{"formula": "gaseous SiCl2(OiPr)", "case": "name: dichloro(isopropoxo)silicon", "xc": "binary-encounter-Bethe (BEB) theory on G0W0 levels//ωB97X-D3(BJ)", "remark": "not checked against measurements", "total electron-impact ionization cross section Q_ion(70 eV) [Å²]": 19.7, "total electron-impact ionization cross section Q_ion(100 eV) [Å²]": 19.1, "total electron-impact ionization cross section Q_ion(200 eV) [Å²]": 15.0, "total electron-impact ionization cross section Q_ion(500 eV) [Å²]": 8.74, "total electron-impact ionization cross section Q_ion(1000 eV) [Å²]": 5.27}